Simulation summary

Task: estimate the PBEsol result for ScVZn2 (P4/mmm) (+3.6% shear strain between [100] and [001]).
Answer: density of states within about 0.2 eV of the Fermi energy 0.866 states/eV per atom, mean Fermi velocity ⟨vF⟩ 2.018 10⁵ m/s, spin polarization near the Fermi level -14.66 %, maximum atom-resolved spin moment 1.344 Bohr magnetons, E_strain 5.377 meV/atom and shearing stress 3.026 GPa

Q: What does PBEsol give for CuPt-ordered GaInP2?
A: The softest optical mode frequency at q = 0 (negative if unstable) is 62.12 cm⁻¹.

Task: estimate the mBJ result for orthorhombic CuNaH2S2 (Pccm, No. 49) (-0.5% biaxial strain parallel to (010)).
Answer: theoretical direct band gap 2.728 eV

Task: estimate the PBE+D3(BJ) result for trigonal vanadium tin selenide (VSn2Se6) (P-3m1, No. 164).
Answer: V/N 23.4 Å³/atom

Task: estimate the SevenNet-0 (machine-learned potential) result for hexagonal Mn3Ir2Al3 intermetallic (P-6m2, No. 187).
Answer: E_form -0.42 eV atom⁻¹

Q: What does PBEsol give for orthorhombic InCsP2S6 (Imm2, No. 44)?
A: The E_form is -0.49 eV atom⁻¹.

Task: estimate the PET-MAD-S 1.6+D3(BJ) (machine-learned potential) result for trigonal Se (P3221) (+0.8% biaxial strain in the (0001) plane) (remark: doubtful: it relaxed to a cell whose proportions differ from the given one's by over 8%).
Answer: E_strain 0.233 meV/atom and direction-averaged in-plane stress σip (positive for tension) 0.143 GPa

Task: estimate the rSCAN result for monoclinic Ga2In2SiO8 (C2/m, No. 12) (remark: doubtful: it includes the strain energy of another functional's geometry).
Answer: E_form -2.14 eV atom⁻¹

Task: estimate the PBEsol result for tetragonal Ge5SiN8 (I-4, No. 82).
Answer: E_form -0.28 eV atom⁻¹

Q: What does PBE+D4 give for trigonal Ga4Te3Se (P-3m1, No. 164) (ordered, space group P-3m1, 17% unlike pairs) (remark: doubtful: it includes the strain energy of another functional's geometry)?
A: The E_form is -0.33 eV atom⁻¹.

Task: estimate the GFN1-xTB (tight binding) result for tetragonal HfGeSi4N8 (I-4, No. 82) (uniaxial ε_[001] = +1.5%, ε⊥ = 0).
Answer: theoretical direct band gap 2.102 eV

Q: What does PET-OMat-S (machine-learned potential) give for trigonal cobalt iridium silicide (Co2IrSi6) (P-3m1, No. 164)?
A: The softest optical mode frequency at q = 0 (negative if unstable) is 83.72 cm⁻¹.

Q: What does PBEsol give for orthorhombic calcium lead titanium oxide (CaPbTi2O6) (Pmm2, No. 25)?
A: The V/N is 12.7 Å³/atom.

Task: estimate the r²SCAN+rVV10 result for monoclinic YSc3B2N6 (Cm, No. 8) (-3% biaxial strain parallel to (100)).
Answer: electron band mass 1.07 m₀

Task: estimate the r2SCAN result for bulk Janus 3R-MoSSe (ε_[11-20] = -1%, uniaxial) (remark: doubtful).
Answer: electron band mass 0.57 m₀

Q: What does GFN1-xTB (tight binding) give for tetragonal Ga5P4As (I-4m2, No. 119)?
A: The V/N is 22.8 Å³/atom.